Crystal & Space group & Theory & Cell volume per atom [A^3/atom] \\
\hline
B3ON2F & #19 & r2SCAN+rVV10 & 10.2 \\
zinc cobaltite (ZnCo2O4) & #10 & r²SCAN & 9.5 \\
CdSnBi2 & #115 & r2SCAN+rVV10 & 30.3 \\
Na2YO2 & P-3m1 & r2SCAN+rVV10 & 17.5 \\